Crystal  Symmetry  Theory  K0 [GPa]
Cu3Li  Pm-3m, no. 221  optB86b-vdW  99
ordered YHf0.5Ti0.5Zn6  P-6m2, no. 187  MACE-MPA-0 (machine-learned potential)  72
NbSbTi2  Ama2, no. 40  PET-OMat-S (machine-learned potential)  122
ordered Hf0.5Zr0.5Co2  F-43m, no. 216  PBEsol  214